{"compound": "HfPt₇Si₈", "space_group": "Pm, no. 6", "method": "r2SCAN meta-GGA", "average of the 10 shortest interatomic distances from the Hf site [angstrom]": 2.767}
{"compound": "ordered Zr₀.₅Hf₀.₅Si₂", "space_group": "C2/m, no. 12", "method": "r2SCAN meta-GGA", "average of the 10 shortest interatomic distances from the Hf site [angstrom]": 2.793}